Calculated properties

Q: What does r²SCAN give for BaPt2GeBi(100) (space group P21/m) (4.8 Å slab)?
A: The work function φ is 3.00 eV.

Q: What does TM give for MgZrSn (space group P4/nmm)?
A: The density of states within about 0.2 eV of the Fermi energy is 0.476 states/eV per atom.

Task: estimate the r²SCAN+rVV10 result for NaYO2 (sodium yttrium oxide) (space group C2/c).
Answer: theoretical max. energy gap near EF 5.019 eV and theoretical occupied-unoccupied gap 5.019 eV

Task: estimate the r²SCAN result for Bi on the As site (4-fold site) in Ca2MgRh4As3 (space group P-4m2) (1 of 12 replaced).
Answer: a-axis lattice constant 4.072 angstrom, lattice constant c 10.89 angstrom, average distance from the dopant site to its 4 nearest neighbors 2.981 angstrom and ΔV_atom/V_atom 1.365 %

Task: estimate the r²SCAN result for Ta2VMo3(101) (space group P4/mmm) (6.0 Å slab).
Answer: surface energy σ 3.30 J m⁻²

Q: What does GGA-PBEsol give for La2NiPtO6 (space group P21/c)?
A: The minimum optical phonon frequency ω_min at the Γ point (imaginary modes negative) is 75.81 cm^-1.

Task: estimate the optB88-vdW result for Pd7InSb2(100) (space group I4/mmm) (8.0 Å slab).
Answer: theoretical band gap 0.00 eV

Q: What does LDA give for MgY2Se3(110) (space group I4/mmm) (11.2 Å slab)?
A: The density of states within about 0.2 eV of the Fermi energy is 0.439 states/eV per atom.

Q: What does r²SCAN give for Br on the Te site in MgHgSeTe (space group Pmm2) (1 of 8 replaced)?
A: The a-axis lattice constant is 4.540 angstrom, the b-axis lattice constant is 4.432 angstrom, the lattice constant c is 6.230 angstrom, the average distance from the dopant site to its 4 nearest neighbors is 3.039 angstrom and the ΔV_atom/V_atom is 0.792 %.

Q: What does r²SCAN give for InSnBi(11-20) (space group P3m1) (3.4 Å slab)?
A: The avg. NN distance rNN is 3.056 angstrom, the z_max − z_min of the slab's atomic positions is 1.421 angstrom and the shortest interatomic distance is 2.986 angstrom.

Q: What does HSE give for neutral antisite Mg on the Ni sublattice in MgNiF5 (space group C2/c) (cell size N_atoms = 28) (remark: not the ground state)?
A: The theoretical occupied-unoccupied gap is 0.372 eV, the total spin moment per cell is 2 μB and the maximum site-projected spin moment is 0.729 μB.

Q: What does optB88-vdW give for Bi on the Te site in Ga4SnSb2Te (space group I-42m) (1 of 4 replaced) (remark: doubtful: it includes the strain energy of another functional's geometry)?
A: The substitution energy E_sub is 0.82 eV.

Task: estimate the PET-MAD-S 1.6 (machine-learned potential) result for MgCd2Hg2Te5(11-20) (space group R3m) (4.6 Å slab).
Answer: surface energy σ 0.22 J m⁻²

Task: estimate the optB88-vdW result for Pd12Bi11AsSb4 (space group P1).
Answer: density of states within about 0.4 eV of the Fermi energy 0.473 states/eV per atom

Task: estimate the LDA result for Mg2Sc2Pd3Pt9 (space group I4/mmm) (remark: doubtful: it includes the strain energy of another functional's geometry).
Answer: formation energy per atom -0.80 eV atom⁻¹

Task: estimate the DD-RSH-CAM result for Pb on the Si site in orthorhombic silicon(IV) sulfide (doped with 10% lead).
Answer: theoretical max. energy gap near EF 3.602 eV and theoretical occupied-unoccupied gap 3.602 eV

Q: What does r²SCAN+D3(BJ)-ATM give for Y3Se2(10-11) (space group R-3c) (11.3 Å slab)?
A: The density of states within about 0.2 eV of the Fermi energy is 0.787 states/eV per atom.

Q: What does optPBE-vdW give for stannite copper cadmium tin selenide?
A: The theoretical max. energy gap near EF is 0.475 eV and the theoretical occupied-unoccupied gap is 0.000 eV.
Experimentally, it has a band gap of 0.96 eV (tetragonal).

Task: estimate the GGA-PBEsol result for CaPtP(11-20) (space group P63/mmc) (4.0 Å slab).
Answer: work function φ 3.98 eV

Task: estimate the TM result for the (100) surface of Hf2RuSi2 (space group P4/mbm) (12.5 Å film).
Answer: density of states within about 0.2 eV of the Fermi energy 0.565 states/eV per atom

Task: estimate the GGA-PBEsol result for a neutral Al interstitial in Ga5AlN5As (space group P3m1) (cell size N_atoms = 48).
Answer: theoretical occupied-unoccupied gap 0.000 eV

Q: What does mBEEF give for CsIF(110) (space group I4/mmm) (9.3 Å slab)?
A: The theoretical band gap is 2.84 eV.

Q: What does HSE give for Sn substituting for As in Ba2MnAs2O8 (space group P-1) (1 in 4)?
A: The a-axis lattice constant is 5.322 angstrom, the b-axis lattice constant is 6.166 angstrom, the lattice constant c is 6.973 angstrom, the average distance from the dopant site to its 4 nearest neighbors is 1.985 angstrom and the ΔV_atom/V_atom is -1.091 %.

Q: What does HSE give for Ca2SF2(11-20) (space group P-3m1) (9.7 Å slab)?
A: The theoretical band gap is 3.93 eV.